Computed values

Within DFT-r2SCAN, sodium substituting for lithium in layered LiRhO2 (1 of 13 replaced) is found to have a substitution energy E_sub of 0.53 eV.
Lead substituting for indium (site 3 of 5) in In5N3P2 (Cm) (1 of 15 replaced) was studied in r2SCAN+SOC (remark: doubtful: it includes the strain energy of another functional's geometry), where its substitution energy E_sub equals 1.52 eV.